Calculated properties

the gas-phase protolysis SiH2Cl2 + HCl → SiHCl3 + H2 / PW6B95-D3(BJ)//ωB97X-D3(BJ) / enthalpy change from reactants to products at 298 K -83.5 kJ mol⁻¹